Calculated properties

crystal & theory & result \\
\hline
GaAs$_{0.3125}$P$_{0.6875}$/Al$_{0.6875}$Ga$_{0.3125}$P heterojunction, strained to AlP (001) & HSE06 + SOC & ΔE$_c$ (Al$_{0.6875}$Ga$_{0.3125}$P relative to GaAs$_{0.3125}$P$_{0.6875}$) -0.430 eV; ΔE$_v$ (GaAs$_{0.3125}$P$_{0.6875}$ relative to Al$_{0.6875}$Ga$_{0.3125}$P) 0.655 eV; calculated energy gap of GaAs$_{0.3125}$P$_{0.6875}$ 2.00 eV; calculated energy gap of Al$_{0.6875}$Ga$_{0.3125}$P 2.22 eV \\
Si$_{0.09375}$Ge$_{0.90625}$/Si$_{0.875}$Sn$_{0.125}$ heterojunction, strained to Si$_{0.25}$Ge$_{0.75}$ (001) & HSE06 + SOC & ΔE$_c$ (Si$_{0.875}$Sn$_{0.125}$ relative to Si$_{0.09375}$Ge$_{0.90625}$) -0.454 eV; ΔE$_v$ (Si$_{0.09375}$Ge$_{0.90625}$ relative to Si$_{0.875}$Sn$_{0.125}$) 0.415 eV; calculated energy gap of Si$_{0.09375}$Ge$_{0.90625}$ 0.806 eV; calculated energy gap of Si$_{0.875}$Sn$_{0.125}$ 0.768 eV \\
GaAs/GaAs$_{0.625}$P$_{0.375}$ heterojunction, strained to GaAs (110) & HSE06 + SOC & ΔE$_c$ (GaAs$_{0.625}$P$_{0.375}$ relative to GaAs) 0.123 eV; ΔE$_v$ (GaAs relative to GaAs$_{0.625}$P$_{0.375}$) 0.121 eV; calculated energy gap of GaAs 1.30 eV; calculated energy gap of GaAs$_{0.625}$P$_{0.375}$ 1.55 eV \\
MgS0.25Te0.75/Zn0.3125Mg0.6875Te on MgS0.3125Te0.6875(001) & HSE06 + SOC & ΔE$_c$ (Zn$_{0.3125}$Mg$_{0.6875}$Te relative to MgS$_{0.25}$Te$_{0.75}$) 0.0600 eV; ΔE$_v$ (MgS$_{0.25}$Te$_{0.75}$ relative to Zn$_{0.3125}$Mg$_{0.6875}$Te) -0.334 eV; calculated energy gap of MgS$_{0.25}$Te$_{0.75}$ 2.80 eV; calculated energy gap of Zn$_{0.3125}$Mg$_{0.6875}$Te 2.53 eV \\